Calculated properties

r²SCAN+rVV10 run on one Al atom on a perfect, vacancy-free 1T-PtSe2 ML sheet (freestanding), where it lands (remark: the spin state depends on the k-mesh) finished: Hirshfeld atomic spin moment, Al = 0.04 Bohr magnetons, net magnetic moment (spin) = 1 Bohr magnetons
r²SCAN+rVV10 run on free-standing defect-free graphene with one Al adatom, at 2% biaxial tensile strain, where it lands (remark: the spin state depends on the k-mesh) finished: Hirshfeld atomic spin moment, Al = 0.00 Bohr magnetons, net magnetic moment (spin) = 0 Bohr magnetons
r²SCAN+rVV10 run on one Al atom on a perfect, vacancy-free 1T-TiS2 ML sheet (freestanding), where it lands (remark: the spin state depends on the k-mesh) finished: Hirshfeld atomic spin moment, Al = 0.55 Bohr magnetons, net magnetic moment (spin) = 0.01 Bohr magnetons